Calculated properties

r2SCAN run on alpha-AlF3 (R-3c), C on F's site finished: distance from the C atom to its nearest neighbour, F (charge +3) = 1.27 Å, displacement of the C atom from the lattice site (charge +3) = 1.78 Å, distance from the C atom to its nearest neighbour, F (charge +2) = 1.40 Å, displacement of the C atom from the lattice site (charge +2) = 1.58 Å, distance from the C atom to its nearest neighbour, F (charge +1) = 1.38 Å, displacement of the C atom from the lattice site (charge +1) = 0.56 Å